First-principles data

Task: estimate the HSE12s result for the (10-10) surface of YNi2In (P63/mmc) (3.8 Å film).
Answer: DOS near EF (about ±0.2 eV) 0.544 states/eV per atom

Q: What does BEEF-vdW give for the (11-20) surface of Sc3Zn2Ga intermetallic (P-3m1) (film 9.3 angstroms in thickness)?
A: The DOS near EF (about ±0.2 eV) is 1.086 states/eV per atom.

Q: What does r²SCAN+rVV10 give for HfCrS2Te2 (P2/m) (remark: doubtful: the k-mesh, or the interpolation on it, may be too coarse)?
A: The DOS near EF (about ±0.2 eV) is 0.374 states/eV per atom and the spin polarization near the Fermi level is 43.82 %.

Q: What does r²SCAN+SOC give for the (010) surface of CoAsS (cobalt sulfarsenide) (Pmn21) (film 13.6 angstroms in thickness)?
A: The DOS near EF (about ±0.2 eV) is 0.174 states/eV per atom.

Q: What does GGA-PBEsol give for the (110) surface of Fe5PtPd3Ni (P4mm) (3.7 Å film)?
A: The DOS near EF (about ±0.2 eV) is 1.027 states/eV per atom, the spin polarization near the Fermi level is -66.64 % and the largest single-site spin moment (m_max) is 3.104 μ_B.

Q: What does HSEsol+SOC give for a (0001) slab of Ni2AgIn2 intermetallic (about 10 Å thick, orientation given in the ordered crystal's axes, with palladium in place of the outermost indium)?
A: The DOS near EF (about ±0.2 eV) is 0.322 states/eV per atom.

Task: estimate the r²SCAN result for the (10-10) surface of MgYRh (P-62m) (18.8 Å film).
Answer: DOS near EF (about ±0.2 eV) 0.492 states/eV per atom

Task: estimate the HSE result for the (100) surface of PdGaAl intermetallic (I4mm) (film 8.3 angstroms in thickness).
Answer: DOS near EF (about ±0.2 eV) 0.226 states/eV per atom

Task: estimate the GGA-PBEsol result for a (110) slab of calcium zinc germanide Ca5Zn4Ge (about 10 Å thick, orientation given in the ordered crystal's axes, with magnesium in place of the outermost calcium).
Answer: DOS near EF (about ±0.2 eV) 0.534 states/eV per atom

Task: estimate the r²SCAN result for the (101) surface of Y5RuCu4 (P4/mmm) (10.0 Å film) (remark: doubtful).
Answer: DOS near EF (about ±0.2 eV) 0.736 states/eV per atom

Q: What does r²SCAN give for the (11-20) surface of AgCu (R-3m) (5.5 Å film)?
A: The DOS near EF (about ±0.2 eV) is 0.336 states/eV per atom.

Task: estimate the rev-vdW-DF2 result for a sheet of NaOsOCl4 (C2/m) (2 layers) (remark: doubtful).
Answer: DOS near EF (about ±0.2 eV) 0.739 states/eV per atom, spin polarization near the Fermi level -9.23 % and largest single-site spin moment (m_max) 0.166 μ_B

Task: estimate the LDA result for the (100) surface of In3Ga2Te3Se2 (I4/mmm) (8.3 Å film).
Answer: DOS near EF (about ±0.2 eV) 0.150 states/eV per atom

Task: estimate the GGA-PBEsol result for the (001) surface of Au2Al intermetallic (I41/amd) (film 11.4 angstroms in thickness).
Answer: DOS near EF (about ±0.2 eV) 0.292 states/eV per atom

Q: What does HSE give for a (10-11) slab of magnesium tin phosphide MgSnP (thickness t ≈ 8 Å (ordered-cell indices))?
A: The DOS near EF (about ±0.2 eV) is 0.339 states/eV per atom.

Task: estimate the HSE result for the (110) surface of ScRu2Bi intermetallic (Fm-3m) (film 9.1 angstroms in thickness) (remark: doubtful).
Answer: DOS near EF (about ±0.2 eV) 0.281 states/eV per atom